Computed values

r²SCAN-D4/SMD//B3LYP-D4 predicts that the aqueous cleavage of the Zn-S bond of Zn(OH)(H2O)2-SH (a cluster model of ZnS) by HCl (3 further explicit waters, etchant at 1 mol/L, its parts already together, an alternative to the lowest path found, a path on which the metal first binds the new group) (remark: this method missed its lab check; the metal has fewer neighbors than in many solids, so may react far more easily than its film; the metal may hold too few waters; ωB97M-V's barriers on metals are below measured ones) has a Gibbs energy barrier at 25 °C (largest rise from the reactants or any minimum reached first) of 67.0 kJ/mol.

r²SCAN+rVV10 predicts that the band of the rock of NH2 bonded to Si (3 modes per cell) at the reacting site before the step N-H* + Mo(NtBu)2(NMe2)2 → N-Mo(NtBu)2(NMe2)* + HNMe2 on (0001)-oriented β-Si3N4 with 6.0 NH2 and 6.0 NH surface species per nm² (1.5 nm² surface cell) (remark: such values missed their lab check in r2SCAN+rVV10) has a harmonic wavenumber (intensity-weighted mean) of 875 cm-1 and a harmonic wavenumber with D in place of H of 697 cm-1.

r²SCAN with semicore states gives a Ga atom (bonded to 4 O at 1.84 to 1.90 Å) in amorphous In-Ga-Zn oxide (In:Ga:Zn = 1:4:1) (defect-free, quenched sample 6) (remark: such values missed their lab check; a learned potential made the glass) a quadrupole coupling C_Q of ⁷¹Ga of -20.9 MHz.

rev-vdW-DF2 predicts that the surface reaction Ru(chd)(CO)3* -> Ru(cyclo[CH2CHCHCHCHCH])(CO)3* + H* on the (10-15) surface of Ru precovered with 5.9 NH per nm² (1.69 nm² cell, chd: 1,3-cyclohexadiene) (remark: this method missed its lab check on clean surfaces' barriers; the layer rearranges into a higher form than its reference, and a lower one may exist; the search may have missed a lower arrangement of the layer; the clean surface was searched harder than the layer; DFT didn't follow the whole path; it binds differently on the clean surface) has an energy of the transition state less that on the clean surface, both relative to the gas of 1.87 eV.

r²SCAN+rVV10//rev-vdW-DF2 predicts that the reaction Cu(hfac)(cod)* → Cu(cyclo[CH2CH2CHCHCH2CHCHCH])(hfac)* + H* on Al-terminated θ-CuAl2(001) precovered with 1.6 hfac per nm² (1.83 nm² cell, cod: 1,5-cyclooctadiene, hfac: hexafluoroacetylacetonate) (remark: the same calculation in rev-vdW-DF2 missed its lab check on clean surfaces' barriers; the barrier may be far too high, as the path may not begin at the reactant's lowest pose; the surface itself rearranges; the layer rearranges into a higher form than its reference, and a lower one may exist; the barrier may be too low, as DFT didn't follow the whole path) has an energy of the transition state relative to the gas-phase reactant of -0.80 eV.

DFT (r2SCAN) gives substitutional Pd on the Zr site in baddeleyite (O2Zr) (total magnetic moment 1 μB for q = -1 and 0 μB for q = -2, metastable configuration at q = -1) (remark: this method missed its lab check) a transition level above valence band (-1/-2) of 1.36 eV and a transition level below conduction band (-1/-2) of 2.79 eV.

binary-encounter-Bethe (BEB) theory on G0W0 levels//ωB97X-D3(BJ) gives gaseous LaCl2(NEt2) (name: dichloro(diethylamido)lanthanum) (remark: not checked against measurements) a peak total electron-impact ionization cross section of 27.1 Å² and an electron energy at the peak of the ionization cross section of 70 eV.

r²SCAN-D4/SMD//B3LYP-D4 gives the aqueous oxidation of the Ge-Si bond of GeH(OH)2-SiH3 (a cluster model of SiGe) by H2O2 with HF (3 further explicit waters, etchant at 1 mol/L, its parts already together, an alternative to the lowest path found, multistep oxidation) (remark: this method missed its lab check; ωB97M-V's barriers for Ge and SiGe are far above those from measured etch rates) a Gibbs energy barrier at 25 °C (largest rise from the reactants or any minimum reached first) of 60.8 kJ/mol.

HSE06 on r²SCAN geometries predicts that Ge replacing Ga at an edge-type threading dislocation with an a-type Burgers vector in GaN (space group P63mc, No. 186) (Burgers vector 1/3⟨11-20⟩, line along [0001], glide plane (1-100), core structure: 8 ring, one defect per 10.4 Å of line) (remark: the same calculation in r2SCAN missed its lab check in Si; the clean core has a lower form, which was corrected for) has a binding energy to the dislocation (positive if they attract, Fermi level 0.65 eV above the valence band) of 0.53 eV and a binding energy to the dislocation (positive if they attract, Fermi level 2.84 eV above the valence band) of 2.12 eV.

r²SCAN molecular dynamics gives the recoil ejection of CuS from the surface of S-modified Cu(111) (1.5 S nm⁻² added to the bare surface) (CuS kicked as a unit along the outward surface normal, shared ligands included, bound by 9 Cu-Cu and 2 S-Cu bonds, Cu 1.60 Å below the topmost atom, 0.66 nm² supercell, T = 0 K, one 9.019 eV recoil trajectory) a magnetic moment within the CuS's atomic spheres (at 13.61 fs) of 0.00 μB, a magnetic moment within the CuS's atomic spheres (at 26.54 fs) of 0.00 μB, a magnetic moment within the CuS's atomic spheres (at 39.99 fs) of 0.00 μB, a magnetic moment within the CuS's atomic spheres (at 57.45 fs) of 0.00 μB, a magnetic moment within the CuS's atomic spheres (at 74.33 fs) of 0.00 μB and a magnetic moment within the CuS's atomic spheres (at 95.02 fs) of 0.38 μB.

DFT (r2SCAN) predicts that V_O defect in amorphous In-Ga-Zn oxide, In/Ga/Zn = 10/1/1 (EF at the CBM, referenced to ½O2) (remark: a learned potential made the glass; not checked against measurements) has a standard deviation over samples of the lowest formation energy plus long-range migration barrier (charge +2) of 0.24 eV.

r²SCAN with HSE06 band edges gives Pb on Al's site in InAlP2 (space group P-4m2) (remark: such peaks were too low in GaN; this method missed its lab check on levels) an emission peak if radiative (hole capture at charge 0) of 1.14 eV.